Formula & System & Method & Remark & Result \\
\hline
NH$_3$ attack on cluster-modeled low-k organosilicate (Si(CH$_3$)(OH)$_2$-OSiH$_3$) in water with Si-O bond rupture & 3 additional explicit water molecules, 1 M etchant, associative mechanism & PBE0-D3(BJ)/SMD//B3LYP-D4 & this method missed its lab check & complexation free energy at 25 °C (reactant complex minus separated reactants) 20.0 kJ mol⁻¹; relative Gibbs energy of TS1 (Si-N formation, 25 °C, separated reactants taken as zero) 61.6 kJ mol⁻¹; ΔG$_{IM}$ relative to the sum of the isolated reactants (adduct intermediate, T = 25 °C) 57.0 kJ mol⁻¹; Gibbs energy at 25 °C of the second transition state, where the silicon–oxygen bond breaks, referenced to infinitely separated reactants 106.2 kJ mol⁻¹; G$_{rel}$ of the product complex (25 °C, reference: infinitely separated reactants) 69.9 kJ mol⁻¹ \\
the aqueous cleavage of the Si-H bond of Si(SiH3)(OH)2-H (a cluster model of silicon) by HF & 3 further explicit waters, etchant at 1 mol/L, associative path & ωB97M-V/C-PCM//B3LYP-D4 & this method missed its lab check & complexation free energy at 25 °C (reactant complex minus separated reactants) 19.0 kJ mol⁻¹; activation free energy ΔG‡ from the isolated reactants to TS1 at 25 °C (H transfer with formation of the Si-F bond) 58.4 kJ mol⁻¹; ΔG$_{IM}$ relative to the sum of the isolated reactants (adduct intermediate, T = 25 °C) 51.0 kJ mol⁻¹; free energy of the Si–H cleavage/H-transfer transition state TS2 at 25 °C relative to the reactants at infinite separation 66.1 kJ mol⁻¹; G$_{rel}$ of the product complex (25 °C, reference: infinitely separated reactants) -97.1 kJ mol⁻¹ \\
HF-assisted hydrolysis of the Si–O bond in the SiO$_2$ cluster model Si(OH)$_3$-OSi(OH)$_3$ in aqueous solution & 3 additional explicit water molecules, 1 M etchant, associative mechanism & r2SCAN-D4/SMD//B3LYP-D4 & this method missed its lab check & complexation free energy at 25 °C (reactant complex minus separated reactants) -1.3 kJ mol⁻¹; Gibbs free energy of the first transition state (Si-O bond formation and 2 H transfers) relative to the separated reactants at 25 °C 68.6 kJ mol⁻¹; ΔG$_{IM}$ relative to the sum of the isolated reactants (adduct intermediate, T = 25 °C) 61.5 kJ mol⁻¹; free energy of the second transition state (Si–O bond breaking and 2 hydrogen transfers) with respect to the isolated reactants at 25 °C 70.2 kJ mol⁻¹; G$_{rel}$ of the product complex (25 °C, reference: infinitely separated reactants) 22.0 kJ mol⁻¹ \\
hydrolytic cleavage of the silicon–oxygen bond of the SiO$_2$ model compound Si(OSiH$_3$)$_2$(OH)-OSiH$_3$ by H$_3$O⁺ in aqueous acid & 3 additional explicit water molecules, 1 M etchant, associative mechanism & ωB97M-V/SMD//B3LYP-D4 & this method missed its lab check; probably too high, as the hydronium must stay beside the bond & complexation free energy at 25 °C (reactant complex minus separated reactants) 36.4 kJ mol⁻¹; relative Gibbs energy of TS1 (Si-O formation, 25 °C, separated reactants taken as zero) 85.3 kJ mol⁻¹; free-energy difference at 25 °C (first intermediate, an adduct, minus separated reactants) 83.9 kJ mol⁻¹; free energy of the third transition state (Si-O bond breaking with hydrogen transfer) with respect to the isolated reactants at 25 °C 88.2 kJ mol⁻¹; G$_{rel}$ of the product complex (25 °C, reference: infinitely separated reactants) 53.4 kJ mol⁻¹ \\
B–O bond rupture in the monoanion [BF(OH)$_2$-OH]⁻ on reaction with HF in aqueous medium & 3 additional explicit water molecules, 1 M etchant, dissociative pathway & PBE0-D3(BJ)/SMD//B3LYP-D4 & this method missed its lab check & complexation free energy at 25 °C (reactant complex minus separated reactants) -0.8 kJ mol⁻¹; Gibbs energy of the first transition state relative to the separated reactants (B-O breaks, 25 °C) 26.0 kJ/mol; G(intermediate) − G(separated reactants) at 25 °C (bond cleaved, no new bond in its place) -13.2 kJ mol⁻¹; ΔG‡(TS2) with respect to the separated reactants for B–F bond formation at 25 °C 25.0 kJ mol⁻¹; G$_{rel}$ of the product complex (25 °C, reference: infinitely separated reactants) -19.1 kJ mol⁻¹ \\
Si–Si bond oxidation in Si(OH)$_3$-SiH$_3$ (Si cluster model) by aqueous HO$_2$⁻ & 1 further explicit water, etchant at 1 mol/L, multistep oxidation & r2SCAN-D4/SMD//B3LYP-D4 & this method missed its lab check; with so few waters the separated reactants lie too high, so the etchant seems too reactive & complexation free energy at 25 °C (reactant complex minus separated reactants) -21.5 kJ mol⁻¹; relative Gibbs energy of TS1 (Si-O formation, 25 °C, separated reactants taken as zero) 1.9 kJ mol⁻¹; ΔG$_{IM}$ relative to the sum of the isolated reactants (adduct intermediate, T = 25 °C) -15.4 kJ mol⁻¹; G(TS2) − G(separated reactants) for Si–O bond making, Si–Si and O–O bond breaking and H transfer at 25 °C -25.6 kJ mol⁻¹; G$_{rel}$ of the product complex (25 °C, reference: infinitely separated reactants) -551.7 kJ mol⁻¹ \\
aqueous cleavage of the Si-O bond of Si(CH3)2-O in the ring Si(CH3)2O(SiH2O)2 (a cluster model of a low-k organosilicate) by water (helped by H3PO4) & adduct-free direct pathway, 1 M etchant, 3 added explicit waters & r2SCAN-D4/SMD//B3LYP-D4 & this method missed its lab check & complexation free energy at 25 °C (reactant complex minus separated reactants) 20.8 kJ mol⁻¹; Gibbs energy of activation Δ‡G at 25 °C referenced to the separated reactants (Si–O bond making and breaking, 2 hydrogen transfers) 90.2 kJ mol⁻¹; G$_{rel}$ of the product complex (25 °C, reference: infinitely separated reactants) 13.4 kJ mol⁻¹ \\
Si-N scission by H$_3$PO$_4$ (aqueous, H-rich nitride or polysilazane cluster model SiH$_3$-NHSiH$_3$) & adduct-free direct pathway, 1 M etchant, 3 added explicit waters & LC-ωPBE-D3(BJ)/SMD//B3LYP-D4 & this method missed its lab check & complexation free energy at 25 °C (reactant complex minus separated reactants) 30.2 kJ mol⁻¹; relative free energy of the TS (Si-O formation and Si-N cleavage, separated reactants = 0, 25 °C) 53.5 kJ mol⁻¹; G$_{rel}$ of the product complex (25 °C, reference: infinitely separated reactants) -28.5 kJ mol⁻¹ \\
H$_3$PO$_4$-assisted hydrolysis of the Si–N bond in the SiCN cluster model Si(OH)$_3$-NHCH$_3$ in aqueous solution & 3 additional explicit water molecules, 1 M etchant, associative mechanism & ωB97M-V/SMD//B3LYP-D4 & this method missed its lab check & complexation free energy at 25 °C (reactant complex minus separated reactants) -14.0 kJ mol⁻¹; relative Gibbs energy of TS1 (Si-O formation, 25 °C, separated reactants taken as zero) 0.3 kJ mol⁻¹; free-energy difference at 25 °C (first intermediate, an adduct, minus separated reactants) -13.4 kJ mol⁻¹; second-intermediate free energy referenced to the free reactants (adduct, 25 °C) -17.7 kJ mol⁻¹; Gibbs free energy of TS3 (Si-N bond cleavage) relative to the separated reactants at 25 °C 0.5 kJ mol⁻¹; G$_{rel}$ of the product complex (25 °C, reference: infinitely separated reactants) -82.5 kJ mol⁻¹ \\
cleavage of the Si–H bond in the Si(OSiH$_3$)$_3$–H cluster model of native silicon oxide by HF$_2$⁻ in aqueous solution & 3 additional explicit water molecules, 1 M etchant, associative mechanism & DLPNO-CCSD(T)/CBS//B3LYP-D4 plus ωB97M-V/SMD solvation & this method missed its lab check & complexation free energy at 25 °C (reactant complex minus separated reactants) 40.8 kJ mol⁻¹; Gibbs energy of the first transition state relative to the separated reactants (Si-F forms and Si-O forms, 25 °C) 90.0 kJ/mol; free-energy difference at 25 °C (first intermediate, an adduct, minus separated reactants) 80.9 kJ mol⁻¹; second-intermediate free energy referenced to the free reactants (adduct, 25 °C) 41.2 kJ mol⁻¹; Gibbs energy of the third transition state relative to the separated reactants (Si-H breaks and H transfer, 25 °C) 88.1 kJ/mol; G$_{rel}$ of the product complex (25 °C, reference: infinitely separated reactants) -83.8 kJ mol⁻¹ \\
aqueous oxidation of the Si-Si bond of SiH3-SiH3 (a cluster model of silicon) by H2O2 & stepwise oxidative pathway, 1 M etchant, 3 added explicit waters & PBE0-D3(BJ)/SMD//B3LYP-D4 & this method missed its lab check & complexation free energy at 25 °C (reactant complex minus separated reactants) 27.6 kJ mol⁻¹; Gibbs free energy of the first transition state (Si-O bond formation and 2 H transfers) relative to the separated reactants at 25 °C 97.3 kJ mol⁻¹; ΔG$_{IM}$ relative to the sum of the isolated reactants (adduct intermediate, T = 25 °C) 97.9 kJ mol⁻¹; G(TS2) − G(separated reactants) for Si–O bond making, Si–Si and O–O bond breaking and H transfer at 25 °C 122.2 kJ mol⁻¹; G$_{rel}$ of the product complex (25 °C, reference: infinitely separated reactants) -449.6 kJ mol⁻¹ \\
Si(OH)$_2$-Si bond hydrolysis on model Si(100) (edge of a Si10 cage, H caps, water as reactant and solvent) & neat H₂O, direct path not via an adduct, 3 added explicit H₂O & r2SCAN-D4/SMD//B3LYP-D4 & this method missed its lab check & complexation free energy at 25 °C (reactant complex minus separated reactants) 4.5 kJ mol⁻¹; ΔG‡ relative to separated reactants at 25 °C (TS1: Si–O forming, Si–Si breaking, H transfer) 58.5 kJ mol⁻¹; G(intermediate) − G(separated reactants) at 25 °C (bond broken, new group on the center) 44.0 kJ mol⁻¹; ΔG(TS2, 2 H transfers) vs. separated reactants at 25 °C 39.1 kJ mol⁻¹; G$_{rel}$ of the product complex (25 °C, reference: infinitely separated reactants) -79.9 kJ mol⁻¹ \\